Q: What does r2SCAN+rVV10 give for a surface Ta atom (bonded to 5 N, and to Cl of the adsorbate; 0.7 Å below the adsorbate-free surface's top heavy atom; one of 2 alike) beside intact adsorbed TiCl4 on bare cubic TaN(100), distorted (coverage 0.65 per nm²) (remark: the thin slab distorts; the surface is metastable, as it has a lower form)?
A: The shortest bond length Ta-N is 2.15 Å, the longest bond length Ta-N is 2.31 Å and the bond length Ta-Cl (to the adsorbate) is 2.51 Å.

Task: estimate the TASK result for a Ge dangling bond (backed by two Si and one Ge) with N in place of the Ge near the interface of SiO2 on relaxed Si0.5Ge0.5(001) (1.4 Å into the Si0.5Ge0.5 from interface 1) (remark: one site in one model; one charge is only metastable; the same calculation in HSE06 missed its lab check).
Answer: transition level above valence band of Si0.5Ge0.5 (0/-1) 0.97 eV and transition level above valence band of Si0.5Ge0.5 (-1/-2) 1.09 eV

Q: What does B2GP-PLYP-D3(BJ)//ωB97X-D3(BJ) give for the gas-phase dissociative electron attachment e⁻ + W(C2Me2)(CO)5 → W(C2Me2)(CO)4⁻ + CO (C2Me2: 2-butyne) (remark: not checked against measurements)?
A: The thermochemical threshold energy at 0 K is 0.06 eV.

Q: What does optB86b-vdW on r2SCAN geometries give for Y diffusing by the vacancy mechanism in W₂C (tungsten hemicarbide) (P3̄1m) (on W's site, paired with a vacancy of W) (remark: not checked against measurements)?
A: The solute-vacancy binding energy (positive if they attract) is 0.38 eV.

Q: What does rev-vdW-DF2 give for the reaction cyclo[C(CF3)CHC(CF3)OSiHO]* → cyclo[C(CF3)CHC(CF3)OSiO]* + H* on Ir(111) (remark: this method missed its lab check; the saddle is mainly another motion than the bond's breaking)?
A: The activation barrier from the adsorbed reactant is 0.76 eV.

Task: estimate the RPBE//rev-vdW-DF2 result for the reaction SiH3CH3* → SiH2CH3* + H* on Si-terminated PtSi(011) (axes b < a < c) precovered with 15.8 Si per nm² (1.58 nm² cell) (remark: the surface itself rearranges; the search may have missed a lower arrangement of the layer; the reactant is unbound in this method, so this means little).
Answer: activation barrier from the adsorbed reactant 0.87 eV

Q: What does PBE0-D3(BJ)//ωB97X-D3(BJ) give for the reaction of gaseous SiH₂Cl₂ with Si(CH₃)₃(N(CH₃)₂) to give SiHCl₂N(CH₃)₂ and SiH(CH₃)₃ (remark: not checked against measurements; part of the path wasn't followed, so the barrier may be higher)?
A: The activation enthalpy at 298 K (from separated reactants, singlet path) is 80.1 kJ/mol.

Q: What does B3LYP-D4/C-PCM give for the second intermediate in the aqueous cleavage of the In-O bond of In(OH)2(H2O)-OSi(OH)3 (a cluster model of a silicate of In) by H3PO4 (3 further explicit waters, etchant at 1 mol/L, a path on which the metal first binds the new group; at this point: with the bond whole and a new group other than water on the metal)?
A: The In-O distance (bond to the leaving group) is 2.268 Å.

Task: estimate the HSE06 on r2SCAN geometries result for an O atom (bonded to 3 In and 1 Zn; 2.84 Å from the defect) at interstitial H (charge -1; as a hydroxyl; nearest metals In at 2.5 Å, In at 2.7 Å, In at 2.8 Å, In at 2.8 Å and In at 3.1 Å) in amorphous In-Zn mixed oxide with a molar In-to-Zn ratio of 1:1 (remark: such values missed their lab check; a learned potential made the glass; it may ionize in a larger cell; metals trap two of the electrons, and in HSE06 such forms are almost never as stable as charge +1; the sign means little, as η is near 1).
Answer: quadrupole coupling C_Q of ¹⁷O -1.32 MHz

Task: estimate the PBE0-D3(BJ)//ωB97X-D3(BJ) result for the gas-phase dissociation Ni(allyl)(hfac) → Ni(allyl) + hfac (hfac: hexafluoroacetylacetonato) (remark: not checked against measurements).
Answer: bond dissociation energy at 0 K 4.83 eV

Q: What does HISS give for a Ga vacancy near the interface of pseudomorphic Al0.25Ga0.75N on GaN(0001) (4.2 Å into the Al0.25Ga0.75N from interface 1, the Ga face, (0001), of GaN against Al0.25Ga0.75N) (remark: one site in one model; a metastable level in HSE06; the defect moves or rebonds away from this site; the same calculation in HSE06 missed its lab check)?
A: The transition level above valence band of GaN (+3/+2) is 1.39 eV.

Q: What does binary-encounter-Bethe (BEB) theory on Hartree-Fock orbitals with an ωB97M-V threshold give for gaseous Co(acac)(CO) (name: (acetylacetonato)(carbonyl)cobalt) (remark: not checked against measurements)?
A: The electron-impact ionization rate coefficient (Maxwellian electrons, kT = 2 eV) is 4.1e-16 m³/s, the electron-impact ionization rate coefficient (Maxwellian electrons, kT = 3 eV) is 3e-15 m³/s, the electron-impact ionization rate coefficient (Maxwellian electrons, kT = 5 eV) is 1.9e-14 m³/s and the electron-impact ionization rate coefficient (Maxwellian electrons, kT = 10 eV) is 1.1e-13 m³/s.

Task: estimate the PBEsol result for a 4-atom Fe cluster on CH₃-terminated Si(111), with one CH₃ per top-layer Si atom (lowest form found, unreacted with the surface) (remark: the same calculation in r2SCAN+rVV10 missed its lab check; may include a change of the surface itself; an atom lies within the surface; the lowest form lies wholly beneath the top layer; a cluster reacted with the surface in this method; the flat form isn't level).
Answer: binding energy per atom against isolated adatoms (positive if bound) 0.52 eV, energy to detach one atom as an isolated adatom 1.14 eV, energy per atom relative to the bulk metal 0.80 eV, binding energy per atom against free atoms (positive if bound) 4.86 eV and energy to split into adsorbed clusters of 2 and 2 atoms 1.63 eV

Task: estimate the r2SCAN ΔSCF on r2SCAN+rVV10 geometries result for an S atom (bonded to 2 H, and to 2 Co of the surface) of intact adsorbed H2S on clean Co(0001) (coverage 1.19 per nm²) (remark: not checked against measurements; at best metastable, as a reacted form is lower).
Answer: core-level S 2p3/2 binding-energy shift (relative to S bonded to 2 H in gaseous H2S, after adding the adsorbate-free surface's work function) -1.17 eV, initial-state part of the S 2p3/2 shift (relative to S bonded to 2 H in gaseous H2S, after adding the adsorbate-free surface's work function) 2.74 eV and final-state (screening) part of the S 2p3/2 shift (relative to S bonded to 2 H in gaseous H2S, after adding the adsorbate-free surface's work function) -3.91 eV

Q: What does ωB97X-D3(BJ) give for the gas-phase ligand-exchange reaction MoO₂(CH₃)Br + Al(CH₃)₃ → MoO₂(CH₃)₂ + Al(CH₃)₂Br?
A: The Al-Br distance (new bond in the second product) is 2.27 Å, the Al-Br Mayer bond order (new bond in the second product) is 1.12 and the Hirshfeld charge on the Al in the second product is 0.55 e.

Task: estimate the r2SCAN result for cubic SrTiO₃ (Pm-3m) containing 1.0×10²¹ cm⁻³ substitutional Sb on Ti sites (6.25% site fraction) (periodic array of neutral dopants, at the undoped r2SCAN lattice, no spin-orbit coupling) (remark: the same calculation in HSE06 missed its lab check; forms that distort the whole host were lower).
Answer: computed change in the band gap on doping (between the host-like band edges) 0.187 eV